Computed values

crystal, space group, system, functional, remark, result
6.25 cat.% Sc-doped tetragonal Hf0.5Zr0.5O2 (P42/nmc) with 1.56% compensating plus 3.12% uncompensated vacancies on the O sites, -, "zero pressure, one Hf15Zr15Sc2O61 SQS", r2SCAN+rVV10, -, ECN of O 3.4; mean interatomic distance from O to its bonded neighbors 2.143 Å
Ba-doped orthorhombic Pbcn HfO2 with 3.12% of cation sites doped and charge-compensating O vacancies on 1.56% of O sites, -, "coherent with the (001) plane of the polar phase at -1% biaxial strain, in its own most stable orientation, one SQS supercell (Hf31BaO63)", HSE06 on r2SCAN+rVV10 geometries, not checked against measurements, "E_HOMO − E_HOMO(polar Pca2_1 film), anion-aligned -0.31 eV; ΔE_CBM vs polar Pca21 film (anion alignment) -0.30 eV"
the gas-phase dissociative electron attachment e⁻ + SiF3(acac) → SiF3 + acac⁻, -, acac: acetylacetonato, r2SCAN-D4//ωB97X-D3(BJ), not checked against measurements, thermochemical threshold at 0 K 1.89 eV
hydrolytic Si–N scission by liquid H2O in a Si(NH2)F2-N(SiH3)2 cluster representing silicon nitride, -, "associative pathway in pure water, 3 extra explicit H2O", PBE0-D3(BJ)/SMD//B3LYP-D4, "this method missed its lab check; probably overstates the barrier, as another protonated group would leave first; ωB97M-V's Si-N barriers are far below those from measured etch rates", Δ‡G at 25 °C (greatest increase from the reactants or any preceding local minimum) 47.3 kJ mol⁻¹; log10(k_Eyring/s⁻¹) per bond at 25 °C in pure water 4.5
zircon-type hafnium silicate, -, "Vac(Hf), spin state with total moment 1 μB for defect charge +1 and 0 μB for defect charge 0", r2SCAN + one-dimensional multiphonon theory with HSE06 coupling, "from an extrapolated curve; near or past the s-wave limit, so it only shows fast capture; such values missed their lab check badly, and real capture can be far faster", "hole trapping cross-section at 300 K, direct multiphonon mechanism, trap charge 0 before capture 1.7e-15 cm²"
cubic purple plague (AuAl2), Fm-3m, "C bound to the Au vacancy, C coordination: 6 Al, incl. E_f(V_Au) vs. elemental Au, C source: CH4, H2 released", RPBE on rescaled r2SCAN geometries, not checked against measurements, solution energy E_sol excluding zero-point energy 5.03 eV; E_sol incl. r2SCAN ZPE 4.43 eV
dipolar dissociation (DD) channel e⁻ + C2HCl3 → Cl⁻ + [CHClCCl]⁺ + e⁻ (gas phase), -, parent molecule: trichloroethylene, ωB97M-V//ωB97X-D3(BJ), not checked against measurements, thermochemical threshold at 0 K 8.81 eV
gaseous NiOI, -, name: iodooxonickel, r2SCAN-D4//ωB97X-D3(BJ), "not checked against measurements; includes a large, rough spin-orbit shift", ionisation energy (vertical) 9.67 eV